Simulation summary

crystal  system  method  effective coordination number of gadolinium  average length of bonds to Gd [angstrom]  effective coordination number of hafnium  average length of bonds to Hf [angstrom]  effective coordination number of zirconium  average length of bonds to Zr [angstrom]
cation-anion co-doped Hf$_{0.5}$Zr$_{0.5}$O$_2$ (Gd on 12.5% of metal sites, F on 6.25% of anion sites) in the antipolar orthorhombic Pbca phase  0 GPa, Hf$_{14}$Zr$_{14}$Gd$_4$O$_{60}$F$_4$ quasirandom supercell, single configuration  r2SCAN+rVV10  6.9  2.289  6.8  2.137  6.7  2.149